First-principles data

Si dangling bond with one Ge, one O and one Si neighbour near the interface of HfO2/SiO2 on (001)-oriented Si0.75Ge0.25 strained to Si, 0.6 Å into the Si0.75Ge0.25 from interface 1, the upper (001) face of Si0.75Ge0.25 against SiO2, total charge 0, reaction: Si• + H2O → Si-OH + H by r2SCAN meta-GGA (remark: one path at one site in one model; the released atom ends up bonded, not free; an end point may not be fully relaxed; the path dips below its start; not checked against measurements) => energy of the initial state relative to the neutral dangling bond alone and H2O in the gas -0.13 eV
Ge dangling bond with two Ge and one Si back-bond near the SiO2/Si0.25Ge0.75(001) interface, the Si0.25Ge0.75 relaxed, 0.5 Å into the Si0.25Ge0.75 from interface 2, total charge 0, reaction: Ge• + H2O → Ge-OH + H by HSE06 hybrid DFT (remark: one path at one site in one model; the released atom ends up bonded, not free; an end point may not be fully relaxed; not checked against measurements) => energy of the initial state relative to the neutral dangling bond alone and H2O in the gas -0.11 eV